{"formula": "zinc- and titanium-codoped wurtzite AlN, with 8.33% and 8.33% of cation sites occupied, respectively", "case": "(0001) film, in-plane biaxial strain +1%, a single quasi-random Al₄₀Zn₄Ti₄N₄₈ configuration", "xc": "r²SCAN+rVV10", "remark": "this method missed its lab check", "electromechanical coupling kt² [%]": 11.0}
{"formula": "wz-ZnO with a cation-site Mg concentration of 66.7%", "case": "(0001) film, in-plane biaxial strain 0%, a single quasi-random Mg₃₂Zn₁₆O₄₈ configuration", "xc": "DFT (LDA)", "remark": "not checked against measurements", "electromechanical coupling kt² [%]": 20.6}
{"formula": "wurtzite ZnO with Cd on 25% of the cation sites", "case": "(0001) film at -1% biaxial strain, one quasi-random Zn36Cd12O48 cell", "xc": "DFT (LDA)", "remark": "not checked against measurements; the gap is narrow, which makes responses unsure", "electromechanical coupling kt² [%]": 7.0}
{"formula": "indium- and yttrium-codoped wurtzite AlN, with 12.5% and 12.5% of cation sites occupied, respectively", "case": "cell and ions relaxed to zero stress, single Al₃₆In₆Y₆N₄₈ SQS cell", "xc": "DFT (r2SCAN)", "remark": "the same calculation in r2SCAN+rVV10 missed its lab check", "electromechanical coupling kt² [%]": 8.4}
{"formula": "wurtzite Al0.67Sc0.33N with Ca on 2.08% of the cation sites and Hf on 2.08% of the cation sites", "case": "stress-free, one quasi-random Al30Sc16HfCaN48 cell", "xc": "DFT (LDA)", "remark": "the same calculation in r2SCAN+rVV10 missed its lab check", "electromechanical coupling kt² [%]": 28.1}
{"formula": "wz-Al₀.₆₇Sc₀.₃₃N with a cation-site Gd concentration of 4.17%", "case": "cell and ions relaxed to zero stress, single Al₃₀Sc₁₆Gd₂N₄₈ SQS cell", "xc": "DFT (PBEsol)", "remark": "the same calculation in r2SCAN+rVV10 missed its lab check", "electromechanical coupling kt² [%]": 25.1}
{"formula": "calcium- and zirconium-codoped wurtzite Al₀.₇₅Sc₀.₂₅N, with 2.08% and 2.08% of cation sites occupied, respectively", "case": "cell and ions relaxed to zero stress, single Al₃₄Sc₁₂ZrCaN₄₈ SQS cell", "xc": "DFT (r2SCAN)", "remark": "the same calculation in r2SCAN+rVV10 missed its lab check", "electromechanical coupling kt² [%]": 14.7}
{"formula": "wurtzite AlN with Mg on 6.25% of the cation sites and compensating vacancies on 2.08% of the N sites", "case": "stress-free, one quasi-random Al45Mg3N47 cell", "xc": "hybrid DFT (HSE06)", "remark": "the same calculation in r2SCAN+rVV10 missed its lab check", "electromechanical coupling kt² [%]": 8.7}
{"formula": "strontium- and germanium-codoped wurtzite GaN, with 25% and 25% of cation sites occupied, respectively", "case": "cell and ions relaxed to zero stress, single Ga₂₄Sr₁₂Ge₁₂N₄₈ SQS cell", "xc": "DFT (r2SCAN)", "remark": "not checked against measurements; the gap is narrow, which makes responses unsure", "electromechanical coupling kt² [%]": 2.1}
{"formula": "wz-ZnO with a cation-site Mg concentration of 50%", "case": "(0001) film, in-plane biaxial strain -3%, a single quasi-random Zn₂₄Mg₂₄O₄₈ configuration", "xc": "r²SCAN+rVV10", "remark": "not checked against measurements", "electromechanical coupling kt² [%]": 6.9}
{"formula": "w-Al₀.₇₅Sc₀.₂₅N:(Hf,C) with Hf substituting 2.08% of cations and C substituting 2.08% of anions", "case": "cell and ions relaxed to zero stress, single Al₃₅Sc₁₂HfCN₄₇ SQS cell", "xc": "DFT (LDA)", "remark": "the same calculation in r2SCAN+rVV10 missed its lab check", "electromechanical coupling kt² [%]": 22.1}
{"formula": "wz-AlN with a cation-site In concentration of 33.3%", "case": "(0001) film, in-plane biaxial strain -3%, a single quasi-random Al₃₂In₁₆N₄₈ configuration", "xc": "DFT (r2SCAN)", "remark": "the same calculation in r2SCAN+rVV10 missed its lab check", "electromechanical coupling kt² [%]": 1.8}